Calculated properties

rev-vdW-DF2 gives Al(CH3CH(CH2)CH3)2(EtCp) adsorbed on Al/Ir-terminated IrAl(110) a C–H bond length in the adsorbate of 1.15 Å.

rev-vdW-DF2 predicts that Mo(CH3C(CH2)(CH3)N)((CH3)3CN)(N(CH3)2)2 adsorbed on Si-terminated hexagonal MoSi2(10-11) (remark: some starts fell apart, so it may be short-lived) has a C–H bond length in the adsorbate of 1.15 Å, a maximum C-C bond length within the adsorbate of 1.55 Å, a r_max(Mo–N), adsorbate-internal bonds of 2.42 Å and a r_max(C–N), adsorbate-internal bonds of 1.53 Å.

rev-vdW-DF2 gives CH3N(C)CH2CH2N(CH2)CH3 adsorbed on Al/Co-terminated CoAl(110) a C–H bond length in the adsorbate of 1.18 Å.

rev-vdW-DF2 predicts that RuO(chd) adsorbed on Ru(10-15) (chd: 1,3-cyclohexadiene) has a C–H bond length in the adsorbate of 1.15 Å and a Ru–O bond length in the adsorbate of 2.03 Å.